## CGeSi2 (space group Pmc21), neutral V_Si (site 2 of 4), 32-atom cell, chemical potentials of the pure elements
GAM results
remark: doubtful: it includes the strain energy of another functional's geometry
formation energy: 0.80 eV

## In3Ga5As8 (space group Pm), neutral In vacancy (site 1 of 3), 32-atom cell, from the pure elements
PET-OMAD-S+D3(BJ) (machine-learned potential) results
formation energy: 2.78 eV

## lanthanum palladium phosphide (LaPd4P2) (space group P42/mnm), neutral N_i, 28-atom cell, chemical potentials of the pure elements
DFT (PBEsol) results
formation energy: 0.41 eV

## Sn4BiTe5 (space group R-3m), neutral Bi-on-Te antisite (site 1 of 3), 30-atom cell, from the pure elements
SOGGA11 results
remark: doubtful: it includes the strain energy of another functional's geometry
formation energy: 0.50 eV

## MgY3C (space group Pm-3m), neutral C vacancy, 40-atom cell, from the pure elements
DFT-LDA results
formation energy: 0.87 eV

## CuCoNiS4 (space group Imma), neutral Cu-on-Ni antisite, 28-atom cell, from the pure elements
HSE06 hybrid DFT results
remark: doubtful: it includes the strain energy of another functional's geometry
formation energy: 2.10 eV

## intermetallic W2Rh3Zn (space group P4/mmm), neutral W_Zn, 24-atom cell, chemical potentials of the pure elements
r2SCAN+SOC results
remark: doubtful: it includes the strain energy of another functional's geometry
formation energy: 1.31 eV

## As3Sc10Se3 (space group P31m), neutral V_Sc (5-fold site), 48-atom cell, chemical potentials of the pure elements
PET-OMat-S (machine-learned potential) results
formation energy: 1.21 eV

## MnIrPtGa (space group I-4m2), neutral Ga vacancy, 32-atom cell, from the pure elements
DFT (PBEsol) results
formation energy: 2.53 eV

## SbSeCl (space group P21/m), neutral Se-on-Cl antisite, 24-atom cell, from the pure elements
MACE-MPA-0+D3(BJ) (machine-learned potential) results
formation energy: 1.17 eV

## Ge6SiSn (space group Amm2), neutral Si_Ge (site 2 of 4), 32-atom cell, chemical potentials of the pure elements
vdW-DF2 results
remark: doubtful: it includes the strain energy of another functional's geometry
formation energy: -0.09 eV

## Pt4SSe4Te3 (space group Pm), neutral V_Pt (site 3 of 4), 24-atom cell, chemical potentials of the pure elements
MACE-MPA-0 (machine-learned potential) results
remark: doubtful: it includes the strain energy of another functional's geometry
formation energy: 2.38 eV

## strontium magnesium silicide (Sr2Mg5Si3) (space group P4mm), neutral H_i, 30-atom cell, chemical potentials of the pure elements
MACE-MPA-0 (machine-learned potential) results
formation energy: -0.41 eV

## intermetallic La3Rh2In3 (space group P-1), neutral V_Rh, 32-atom cell, chemical potentials of the pure elements
HSE06 hybrid DFT results
remark: doubtful: it includes the strain energy of another functional's geometry
formation energy: 1.88 eV

## Ge2SSb4Te7 (space group Cm), neutral V_Te (site 2 of 7), 42-atom cell, chemical potentials of the pure elements
r2SCAN+rVV10 results
remark: doubtful: it includes the strain energy of another functional's geometry
formation energy: 1.54 eV

## Ga3InSe2Te2 (space group P3m1), neutral In_Se (site 3 of 4), 48-atom cell, chemical potentials of the pure elements
r2SCAN+D4 results
formation energy: 2.76 eV

## AlAs2In3Sb2 (space group Pmm2), neutral V_As (next to 2 Al and 2 In), 32-atom cell, chemical potentials of the pure elements
TM results
remark: doubtful: it includes the strain energy of another functional's geometry
formation energy: 2.98 eV

## intermetallic Fe3GaSn2 (space group P6/mmm), neutral Sn_Ga, 36-atom cell, chemical potentials of the pure elements
r2SCAN meta-GGA results
formation energy: 0.48 eV

## MnAgZn (space group P4/nmm), neutral C interstitial, 24-atom cell, from the pure elements
vdW-DF2 results
remark: doubtful: it includes the strain energy of another functional's geometry
formation energy: 3.14 eV

## NiCdF6 (space group R-3), neutral Cd-on-Ni antisite, 32-atom cell, from the pure elements
DFT-LDA results
remark: doubtful: the cell isn't fully relaxed
formation energy: 2.65 eV

## zirconium nickel germanide (Zr4Ni7Ge6) (space group Im-3m), neutral V_Zr, 34-atom cell, chemical potentials of the pure elements
r2SCAN+rVV10 results
formation energy: 3.06 eV

## Pb2S2SnTe (space group P-3m1), neutral Sn_Pb, 24-atom cell, chemical potentials of the pure elements
DFT-LDA results
remark: doubtful: it includes the strain energy of another functional's geometry
formation energy: 0.10 eV

## PtNiAl2 (space group I-4m2), neutral Pt vacancy, 36-atom cell, from the pure elements
r2SCAN meta-GGA results
formation energy: 2.53 eV

## intermetallic CaLaCo4 (space group F-43m), neutral V_Ca, 24-atom cell, chemical potentials of the pure elements
SevenNet-0 (machine-learned potential) results
formation energy: -0.14 eV